At the optB86b-vdW level, gold(I) cyanide (P6mm) shows a heat of formation of 0.4 eV atom⁻¹. According to a constant relaxation time in r²SCAN with spin-orbit coupling, CsAuTe (Pmma) (temperature: 600, doping: 20) has a Seebeck coefficient at 600 K and an electron concentration of 10²⁰ cm⁻³ in the constant relaxation time approximation of -109 uV/K and a S (p-type, 10²⁰ cm⁻³, 600 K, constant τ) of 206 uV/K. According to HSE06, TlPbBr3 (Cmcm) has a theoretical min. direct gap of 3.26 eV. According to r2SCAN, Mg2SiZn3 (P63/mmc) has a V/N of 16 Å3/atom. According to HSE06, NaO8P2Sb (C2/m) has a theoretical band gap Eg of 4.5 eV. According to vdW-DF3-opt2, AgBrI2 (Cmcm) has a ρ of 5.36 g/cm3 and a D(EF) of 0.237 per eV per atom. At the a calculation of effective masses (r²SCAN on HSE06's structure, without spin-orbit coupling) level, zinc tin nitride (Pmc21) shows a hole effective mass in the lightest direction of 0.79 m_e, a largest principal effective mass of holes of 2.20 m_e, a splitting between the top two valence bands at the VBM of 0.04 eV, a minimum interband spacing to the next-higher band over near-edge electron states of 2.47 eV, a smallest energy separation to the next band among states near the valence band maximum of 0.00 eV and a mean m* of the heavier charge carrier (r²SCAN) of 1.30 m_e. According to r2SCAN, Ca2Al7Si (P4mm) has a total magnetic moment per atom of 0.0 Bohr magnetons per atom. According to r²SCAN+rVV10, BaBrHS (R3m) has a total magnetic moment per atom of 0.0 Bohr magnetons per atom. According to r2SCAN, AlPtTi (P63/mmc) has a ρ of 9.75 g/cm3, a ΔE vs. competing phases of 9 meV atom⁻¹, a crystal binding energy relative to isolated atoms of 5.64 eV atom⁻¹ and a D(EF) of 0.48 per eV per atom. According to r2SCAN, N3Ta2 (P-4m2) has a r2SCAN resistivity of a square wire of width 8 nm at room temperature of 57.1 μΩ-cm. At the r²SCAN+rVV10 level, Tl3MoO4(HSeO3)·2H2O (P1) shows a ρ of 5.37 g/cm3, a ΔE vs. competing phases of 37 meV atom⁻¹ and a crystal binding energy relative to isolated atoms of 4.01 eV atom⁻¹. At the HSE06 level, vanadyl arsenate (P4/n) shows a theoretical min. direct gap of 3.89 eV. According to HSE06, CsInCl4 (P42/nmc) has a theoretical min. direct gap of 5.10 eV. At the r2SCAN level, Cl3H2Li (C2/c) shows a heat of formation of -1.0 eV atom⁻¹. According to PBE, BeCe2Si3 (P-6m2) has a heat of formation of -0.6 eV atom⁻¹.